Simulation summary

niobium vanadium chromium nitride (NbV2CrN4) [Cmmm, no. 65] was studied in HSE06, where its largest atomic spin magnetic moment equals 2.785 μB.
Within PBEsol, RbAgSiCl6 [P312] is found to have an average volume per atom of 28.7 Å³ per atom.
Within PBEsol, the Cr-Pt-Pd-Ni compound CrPtPdNi [P2/m, no. 10] (-0.8% biaxial strain in the (010) plane) is found to have a DOS within ~0.4 eV of E_F of 1.223 states/eV per atom, a largest atomic spin magnetic moment of 2.794 μB, an E(ε) − E(0) of 2.082 meV/atom and a mean in-plane normal stress in the tension-positive convention of -3.071 GPa.
Within PET-OMat-S+D3(BJ) (machine-learned potential), ordered BiSbS0.5Te2.5 [R3m, no. 160] is found to have an elastic constant C44 of 22.30 GPa and a ν (Hill average) of 0.290.
Within r²SCAN, lead mercury tin sulfide (Pb3HgSnS5) [R3m, no. 160] is found to have a formation energy from the elements of -0.48 eV/atom.
Ag2Te2O7 [Imma, no. 74] was studied in r²SCAN (remark: doubtful: the average over energy may be far from the value at the Fermi level itself, and can even change the other way), where its DOS within ~0.4 eV of E_F equals 0.311 states/eV per atom.
PuCo3 [R-3m] (+0.5% biaxial strain in the (0001) plane) was studied in PBEsol (remark: doubtful), where its relative change in the (0001) interplanar spacing equals -0.401 %.
Within rMS-RPBEl, ordered Ta0.5Nb0.5VO3 [R3, no. 146] (spins ferromagnetic) is found to have a DOS within ~0.2 eV of E_F of 0.232 states/eV per atom, a spin polarization near E_F of -91.57 % and a largest atomic spin magnetic moment of 2.234 μB.